First-principles data

Formula & System & Functional & Remark & IAO partial charge on Si in the ground state [e] \\
\hline
SiO$_2$/Si$_{0.75}$Ge$_{0.25}$(110) stack with the Si$_{0.75}$Ge$_{0.25}$ coherently strained to silicon & Si atom (bonded to 1 P at 2.34 Å, 2 Si at 2.35 to 2.36 Å and 1 Ge at 2.45 Å; bonded to the added P; 0.8 Å into the Si0.75Ge0.25 from the interface) at a Si dangling bond (backed by two O and one Si) with P in place of the Si (charge 0; 1.5 Å into the amorphous SiO2 from the interface) in a stack & hybrid DFT (HSE06) & one small model of the interface & -0.11 \\